{"formula": "O6SY2", "sg": "C2/c", "case": "temp. 600 K", "xc": "DFT-r2SCAN", "heat-carrier mean free path (median) [nm]": 4.3, "median group velocity of heat-carrying phonons [km s⁻¹]": 2.7, "median relaxation time of heat-carrying phonons [ps]": 1.6}